{"compound": "SnSiS₂Se₂", "system": "2D sheet, +6% biaxial strain in its plane", "method": "GGA-PBEsol", "remark": "doubtful", "ionization energy [eV]": 6.52}
{"compound": "WMoTe4", "system": "sheet", "method": "GGA-PBE", "ionization energy [eV]": 4.71}
{"compound": "CoNiBr₄", "system": "2D sheet, +2.25% biaxial strain in its plane", "method": "GGA-PBE", "ionization energy [eV]": 6.18}
{"compound": "Sn₃PbS₂Se₂", "system": "2D sheet, +4.5% biaxial strain in its plane", "method": "GGA-PBE", "remark": "doubtful", "ionization energy [eV]": 4.77}